Mo4Se3Te5 (Pm) by rVV10 => shortest distance from Te to its first shell of neighbours 2.734 Å, longest distance from Te to its first shell of neighbours 2.839 Å
δ-TiN, -1.5% biaxial strain in the (001) plane by LDA => density of states within about 0.2 eV of the Fermi level 0.379 states/eV per atom, mean Fermi velocity 7.623 10⁵ m/s, energy relative to the unstrained cell 11.29 meV/atom, mean in-plane stress, positive in tension -12.75 GPa
In2Ag (R3m), at 0.5 GPa by PBE => calculated band gap 0.00 eV; vs expt.: In2Ag (C16, I4/mcm) at ambient pressure: band gap = 0 eV (a metal, no gap)
InGa3Se3S (P3m1), +1% biaxial strain in the (0001) plane by vdW-DF-cx => volume 25.4 Å³ per atom
TiTaN (P4/nmm) by PBEsol => density of states within about 0.2 eV of the Fermi level 0.983 states/eV per atom
GeSiO4 (P6_3mc) by PBEsol => formation energy -2.10 eV per atom
TiSiO4 (P321) by PBEsol => hole mass (harmonic mean over directions) 1.542 m_e
YSc2AlN4 (C2) by PBEsol (remark: doubtful: the gap is so narrow that the bands may be inverted) => electron effective mass 0.26 electron masses